{"compound": "MoO8V2", "system": "two-dimensional structure, uniaxial ε = +0.5% along the shortest lattice translation", "method": "rSCAN", "remark": "doubtful", "CBM depth below vacuum [eV]": 7.3}
{"compound": "Hf2O8PbSi", "space_group": "Pm", "method": "DFT-r2SCAN", "average volume per atom [Å³/atom]": 12}
{"compound": "BiMnO3", "space_group": "R3", "method": "optB86b-vdW", "remark": "not the ground state", "total magnetic moment per atom [Bohr magnetons per atom]": 0.2, "experiment": "BiMnO3 (perovskite): saturation moment per atom 0.72 μB"}
{"compound": "Hf3S4Se2", "system": "two-dimensional structure, biaxial strain ε∥ = +0.75%", "method": "DFT-r2SCAN", "direction-averaged hole mass mh (harmonic mean) [m₀]": 0.242, "strain energy [meV atom⁻¹]": 1.203, "average in-plane stress (tensile positive) [N/m]": 0.729}
{"compound": "In2SnTe4", "space_group": "R-3m", "method": "r²SCAN+rVV10", "remark": "doubtful: it includes the strain energy of another functional's geometry", "ΔHf [eV/atom]": -0.3}
{"compound": "CdS3SeZn3", "space_group": "P3m1", "system": "ε_biax = +4.5% in the (0001) plane", "method": "Stillinger-Weber (force field)", "remark": "without LO-TO splitting", "highest-frequency Γ mode without LO–TO splitting [1/cm]": 441}
{"compound": "Sb2Se2Te", "system": "two-dimensional structure, ΔL/L0 = +2.25% along the in-plane direction orthogonal to a shortest lattice vector, other dimensions clamped", "method": "HSE06@PBE", "calculated minimum direct band gap [eV]": 1.414}
{"compound": "Mo3Se5Te", "system": "sheet", "method": "vdW-DF-cx", "remark": "doubtful", "CBM depth below vacuum [eV]": 3.9}
{"compound": "TaTiN2", "space_group": "P4/mmm", "system": "+2.4% biaxial strain in the (001) plane", "method": "revPBE", "softest optical mode frequency at q = 0 (negative if unstable) [1/cm]": 125.2}
{"compound": "InS", "system": "two-dimensional structure, biaxial strain ε∥ = +0.75%", "method": "DFT-PBEsol", "CBM depth below vacuum [eV]": 4.6}
{"compound": "CoCuNi", "space_group": "I4mm", "system": "ε_biax = +2% in the (100) plane", "method": "EAM (force field)", "strain energy [meV atom⁻¹]": 8.032, "mean in-plane normal stress in the tension-positive convention [GPa]": 5.348}
{"compound": "AgAlCu3", "space_group": "R3m", "method": "EAM (force field)", "GH [GPa]": 27.22, "Young's modulus E in the Hill approximation [GPa]": 75.27, "C11 [GPa]": 157.0, "C12 [GPa]": 86.09, "C13 [GPa]": 78.28, "C33 [GPa]": 162.4}
{"compound": "ReMoS2Se2", "system": "sheet", "method": "DFT-PBE", "lattice parameter a [Å]": 3.189, "lattice constant b [Å]": 5.652, "mean nearest-neighbor separation [Å]": 2.438, "thickness t measured between outermost atomic centres [Å]": 3.425, "shortest S–neighbor distance in the first coordination shell [Å]": 2.371, "longest S bond length in the first coordination shell [Å]": 2.475}
{"compound": "InGaAs2", "space_group": "P3m1", "system": "-1.5% biaxial strain in the (0001) plane", "method": "DFT-PBEsol", "strain energy [meV atom⁻¹]": 4.832, "mean in-plane normal stress in the tension-positive convention [GPa]": -2.038}
{"compound": "AlCu", "space_group": "Pm-3m", "system": "initialized in the P4/mmm phase", "method": "SevenNet-0 (machine-learned potential)", "ΔHf [eV/atom]": -0.2, "experiment": "AlCu (C2/m): formation enthalpy -9.8 kcal/mol (298 K)"}
{"compound": "C14 Laves phase TiFe2", "space_group": "P63/mmc", "system": "-1.5% biaxial strain in the (0001) plane", "method": "LAK", "remark": "doubtful", "total magnetic moment per atom [Bohr magnetons per atom]": 1.1}
{"compound": "GaNi3", "space_group": "Fm-3m", "method": "DFT-r2SCAN", "density of states within about 0.2 eV of the Fermi energy [states/eV per atom]": 0.750, "mean Fermi velocity ⟨vF⟩ [10⁵ m/s]": 3.191}
{"compound": "W2MoSi6", "space_group": "C222", "system": "+1.6% uniaxial strain along [100]", "method": "DFT-PBE", "average volume per atom [Å³/atom]": 14}
{"compound": "CuGaO2", "space_group": "P3m1", "method": "SevenNet-l3i5 (machine-learned potential)", "softest optical mode frequency at q = 0 (negative if unstable) [1/cm]": 54.40}
{"compound": "B2 AlSc", "space_group": "Pm-3m", "method": "DFT-r2SCAN", "average volume per atom [Å³/atom]": 19}
{"compound": "AlGaIn2O6", "space_group": "Cm", "system": "uniaxially strained by -0.8% along [010]", "method": "DFT-PBE", "average electron effective mass [m₀]": 0.23}
{"compound": "cinnabar-type CdTe", "space_group": "P3_221", "method": "PBE+D4", "ΔHf [eV/atom]": -0.3, "experiment": "CdTe (F-43m): formation enthalpy -102 kJ/mol (298 K)"}
{"compound": "ClISe", "space_group": "R-3", "method": "DFT-PBEsol", "average electron effective mass [m₀]": 1.05}
{"compound": "As2GaK2Na", "space_group": "Ibam", "system": "under biaxial strain of -3% in the (001) plane, other dimensions fixed", "method": "DFT-PBEsol", "remark": "doubtful", "one-third of the trace of the high-frequency dielectric tensor": 7.605, "orientationally averaged refractive index in the long-wavelength limit": 2.758}
{"compound": "SeTeZr", "system": "two-dimensional structure, at the lattice parameters of MoSeTe", "method": "DFT-PBE", "WF [eV]": 4.6}
{"compound": "Co2NiS2Sn2", "space_group": "C2/m", "system": "uniaxially strained by +2% along [001]", "method": "DFT-PBE", "average volume per atom [Å³/atom]": 16}
{"compound": "CNb2", "space_group": "P-3m1", "system": "ε_biax = +1% in the (0001) plane", "method": "DFT-PBEsol", "softest optical mode frequency at q = 0 (negative if unstable) [1/cm]": 153.1}
{"compound": "L12 Ni3Ge", "space_group": "Pm-3m", "system": "at 8 GPa", "method": "SCAN", "remark": "doubtful", "density of states within about 0.2 eV of the Fermi energy [states/eV per atom]": 0.477}
{"compound": "Si4TiWZr2", "space_group": "Pm", "method": "DFT (LDA)", "ΔHf [eV/atom]": -0.7}
{"compound": "InSbPAs", "space_group": "Pmm2", "method": "DFT-PBEsol", "remark": "doubtful: it relaxed to a cell whose proportions differ from the given one's by over 8%", "ΔHf [eV/atom]": 0.0}
{"compound": "Hf2MoO8Ti", "space_group": "P2/m", "method": "DFT-PBE", "highest spin moment of any atom [Bohr magnetons]": 1.686}
{"compound": "BiSbSe3", "space_group": "C2", "method": "DFT-PBEsol", "ΔHf [eV/atom]": -0.2}